With PBEsol (partly with r2SCAN force constants) + T-matrix and Boltzmann transport, we obtain for a Cu_i center in α-Al2O3 (orientation-averaged, net charge +2 e, 1 unpaired e⁻, free-carrier scattering not included) (remark: the same calculation in r2SCAN missed its lab check on dopants that give free carriers; the defect's scattering is probably a little low; leaves out scattering by the defect's spin or reorientation; sensitive to a small gap between the defect's levels) a lattice thermal conductivity at 300 K for a defect concentration of 1 × 10¹⁷ cm⁻³ of 36.4 W m⁻¹ K⁻¹, a 300 K lattice thermal conductivity at a defect density of 1E18 cm-3 of 36.2 W m⁻¹ K⁻¹, a lattice thermal conductivity κl (300 K, 1e19 defects/cm³) of 34.5 W m⁻¹ K⁻¹, a κ_latt(300 K) at a defect concentration of 1×10²⁰ cm⁻³ of 25.3 W m⁻¹ K⁻¹ and a 300 K lattice thermal conductivity at a defect density of 1E21 cm-3 of 11.7 W m⁻¹ K⁻¹.
With HSE06 (partly with r2SCAN force constants) + T-matrix and Boltzmann transport, we obtain for a Cr_Al center in wurtzite AlN (orientation-averaged, defect charge -1, spin moment 4 μB, concentration 1·10²⁰ cm⁻³, neglecting scattering by free electrons and holes) (remark: the same calculation in r2SCAN missed its lab check on dopants that give free carriers; leaves out scattering by the defect's spin or reorientation) a lattice thermal conductivity κL at 300 K in the mass-only approximation for defect scattering of 240 W m⁻¹ K⁻¹.
With r2SCAN + T-matrix and Boltzmann transport, we obtain for a B_O center in wurtzite BeO (charge state -3, free-carrier scattering neglected, defect concentration 1 × 10²⁰ cm⁻³, directionally averaged) (remark: this method missed its lab check on dopants that give free carriers) a lattice thermal conductivity κL at 300 K in the mass-only approximation for defect scattering of 331 W m⁻¹ K⁻¹.
With r2SCAN + T-matrix and Boltzmann transport, we obtain for La on B's site in zinc-blende BP in F-43m (charge +1, 1 unpaired electron, La relaxed off the site, no free-carrier scattering, 1e20 defects/cm³) (remark: this method missed its lab check on dopants that give free carriers; leaves out scattering by the defect's spin or reorientation; rough, as its electronic state depends on the k-points; rough, as an atom is too loosely held to be harmonic) a lattice thermal conductivity at 300 K with a boundary scattering length of 20 nm of 23.4 W m⁻¹ K⁻¹, a lattice thermal conductivity at 300 K with a boundary scattering length of 100 nm of 45.5 W m⁻¹ K⁻¹ and a lattice thermal conductivity at 300 K with a boundary scattering length of 1000 nm of 65.3 W m⁻¹ K⁻¹.
With HSE06 (partly with r2SCAN force constants) + T-matrix and Boltzmann transport, we obtain for a W_In center in wurtzite InN (charge state +3, free-carrier scattering neglected, defect concentration 1 × 10²⁰ cm⁻³, directionally averaged) (remark: the same calculation in r2SCAN missed its lab check on dopants that give free carriers; the defect's scattering is probably a little low; from a small supercell, whose images affect the defect strongly) a lattice thermal conductivity at 300 K with a boundary scattering length of 20 nm of 8.74 W m⁻¹ K⁻¹, a lattice thermal conductivity at 300 K with a boundary scattering length of 100 nm of 17.1 W m⁻¹ K⁻¹ and a lattice thermal conductivity at 300 K with a boundary scattering length of 1000 nm of 31.6 W m⁻¹ K⁻¹.
Calculations on a S_N center in beta-Si3N4 (N 2c site on the threefold axis, -1 charge state, free-carrier scattering neglected, defect concentration 1 × 10²⁰ cm⁻³, directionally averaged) with HSE06 (partly with r2SCAN force constants) + T-matrix and Boltzmann transport (remark: the same calculation in r2SCAN missed its lab check on dopants that give free carriers; the defect's scattering is probably a little low; this method makes the pure crystal's conductivity far too high) yield a κ_lat at 300 K with the defect modeled as a pure force-constant perturbation of 113 W m⁻¹ K⁻¹.
With r2SCAN + T-matrix and Boltzmann transport, we obtain for a Br_C center in zinc-blende SiC (q = +1, without phonon-carrier scattering) (remark: this method missed its lab check on dopants that give free carriers; the defect's scattering is probably a little low; may not be converged in the phonon mesh) a lattice thermal conductivity at 300 K for a defect concentration of 1 × 10¹⁷ cm⁻³ of 500 W m⁻¹ K⁻¹, a 300 K lattice thermal conductivity at a defect density of 1E18 cm-3 of 472 W m⁻¹ K⁻¹, a lattice thermal conductivity κl (300 K, 1e19 defects/cm³) of 374 W m⁻¹ K⁻¹ and a κ_latt(300 K) at a defect concentration of 1×10²⁰ cm⁻³ of 202 W m⁻¹ K⁻¹.
With PBEsol (partly with r2SCAN force constants) + T-matrix and Boltzmann transport, we obtain for a Te_Ge center in diamond-cubic Ge in Fd-3m, No. 227 (charge state 0, 1×10²⁰ defects per cm³) (remark: the same calculation in r2SCAN missed its lab check; from a small supercell, whose images affect the defect strongly; the host's gap nearly or wholly closes in this functional; the force constants are rough) a lattice thermal conductivity at 300 K with a boundary scattering length of 20 nm of 5.96 W m⁻¹ K⁻¹, a lattice thermal conductivity at 300 K with a boundary scattering length of 100 nm of 11.1 W m⁻¹ K⁻¹ and a lattice thermal conductivity at 300 K with a boundary scattering length of 1000 nm of 18.8 W m⁻¹ K⁻¹.